Ir_Al in AlN (aluminium nitride) (charge -2, spin 1, about C3v symmetry, nucleus: Al with 4 N at 1.87 to 1.90 Å, 5.16 Å from the atom with the most spin, mean of 6 alike) was studied in PBEsol on HSE06 geometries, where its e²qQ/h of ²⁷Al equals 2.20 MHz and its local spin population from Voronoi analysis equals 0.002 electrons.
Mg_Al-Mg_Al in alpha-aluminium oxide (charge +1, spin 3/2, about C1 symmetry, nucleus: Al with 6 O at 1.83 to 2.01 Å, 1.83 Å from the atom with the most spin, mean of 2 alike) was studied in PBEsol on HSE06 geometries (remark: the ground state is unsure), where its e²qQ/h of ²⁷Al equals 3.91 MHz and its local spin population from Voronoi analysis equals -0.004 electrons.